DFT results

Formula & Case & Functional & Si-Sn Wiberg bond order (bond to the leaving group) & Intrinsic atomic orbital charge on the central Si [e] & Intrinsic atomic orbital charge on the leaving Sn [e] \\
\hline
second transition state in the aqueous oxidation of the Si-Sn bond of SiH3-SnH3 (a cluster model of SiGeSn) by HO2⁻ & 3 further explicit waters, etchant at 1 mol/L, multistep oxidation; at this point: Sn-O forms, Si-Sn breaks, O-O breaks and H transfer & ωB97M-V/SMD//B3LYP-D4 & 0.70 & 0.63 & 0.37 \\
third transition state in the aqueous cleavage of the Si-Sn bond of SiF3-SnH3 (a cluster model of SiGeSn) by water & 3 further explicit waters, in pure water, associative path; at this point: Si-Sn breaks & ωB97M-V/SMD//B3LYP-D4 & 0.36 & 1.96 & -0.03 \\